Computed values

LDA gives sinoite (Si2N2O) (-2.4% strain applied along the [100] axis) a conduction-band effective mass of 0.48 m_0.
TPSS gives Te2MoO9 (Cmmm) a conduction-band effective mass of 0.36 m_0.
PBEsol gives LuGaO3 (Cm) a conduction-band effective mass of 0.41 m_0.
PBE predicts that tetragonal BaTiO3 (P4mm) has a conduction-band effective mass of 0.66 m_0. In the lab, it shows an electron mass of 6.5 m_e.
r2SCAN gives ordered Mg0.375Cd0.25Zn0.375O (P3m1) a conduction-band effective mass of 0.24 m_0.
PBEsol predicts that AgLi6BiO6 (R-3m) has a conduction-band effective mass of 0.32 m_0.
mBJ gives MgSiO3 perovskite (-0.75% strain applied along the [100] axis) a conduction-band effective mass of 0.51 m_0.
PBE gives Pb5SSeTe3 (I4mm) a conduction-band effective mass of 0.21 m_0.
LDA gives W3MoSe8 (P-6m2) (+3% uniaxial strain along [11-20], other dimensions held) (remark: doubtful) a conduction-band effective mass of 0.81 m_0.
TASK predicts that K2SnCl6 (P21/c) (+2.4% equibiaxial strain in (010), other strain components zero) has a conduction-band effective mass of 1.29 m_0.
r2SCAN gives Y2ScInN4 (R3m) a conduction-band effective mass of 0.40 m_0.
PBEsol predicts that Ba3Si6N4O9 (P3) (-3% biaxial strain in the (0001) plane) has a conduction-band effective mass of 0.45 m_0.
r2SCAN predicts that K2S2O4ClF (Pm) (-1% strain applied along the [100] axis) (remark: doubtful) has a conduction-band effective mass of 0.46 m_0.
PBEsol predicts that ordered Mg0.5Zn0.5O (P3m1) ((10-10) plane strained biaxially by -1%) has a conduction-band effective mass of 0.24 m_0.
PBEsol predicts that a free-standing 2D crystal of ordered Ge0.5Sn0.5SSe (+2.4% uniaxial strain along the shortest lattice vector, other dimensions fixed) has a conduction-band effective mass of 0.38 m_0.
LAK predicts that AgInSeS (I212121) has a conduction-band effective mass of 0.14 m_0.
PBE predicts that SnO2 (I-4) has a conduction-band effective mass of 0.53 m_0. As measured, SnO2 (P42/mnm) has an electron mass of 0.3 m_e (density-of-states).
PBE predicts that KAgBrI (R3m) has a conduction-band effective mass of 0.29 m_0.
PBE predicts that BaBi2HfO6 (R32) has a conduction-band effective mass of 0.57 m_0.
revTPSS gives ordered Sn0.125Si0.875C (R3m) ([0001], [1-100] shear strain component = +3.6%) (remark: doubtful) a conduction-band effective mass of 0.54 m_0.
r2SCAN predicts that SrTi2SnO6 (P4/mmm) (remark: doubtful) has a conduction-band effective mass of 0.65 m_0.
r2SCAN gives BaAl2TiO6 (P4/mmm) a conduction-band effective mass of 1.05 m_0.
PBEsol gives Mg2SnZnO4 (I4mm) (pressurized to 6 GPa) a conduction-band effective mass of 0.31 m_0.
PBE gives antifluorite K2Te a conduction-band effective mass of 0.30 m_0.
AM05 predicts that CO2 (P6222) has a conduction-band effective mass of 1.16 m_0.
PBEsol predicts that Na2PdC2 (P-3m1) has a conduction-band effective mass of 0.21 m_0.
r2SCAN gives Ca3BN2Br3 (R32) (+3% biaxial strain in the (0001) plane) a conduction-band effective mass of 0.40 m_0.
PBE gives a free-standing 2D crystal of ordered Mo0.25W0.75S0.5Se1.5 (biaxially strained in plane by -1%) a conduction-band effective mass of 1.19 m_0.
WC gives ordered BaZr0.5Ti0.5O3 (Amm2) a conduction-band effective mass of 0.67 m_0.
PBEsol predicts that Ge5Si9 (R3m) (+1.5% strain applied along the [0001] axis) has a conduction-band effective mass of 0.27 m_0.
GLLB-SC predicts that ordered ZrBr2.5Cl1.5 (P1) ((010) plane strained biaxially by -1.2%) has a conduction-band effective mass of 3.40 m_0.
PBE+D3(BJ) predicts that SnGe2Si3N8 (Pm) has a conduction-band effective mass of 0.39 m_0.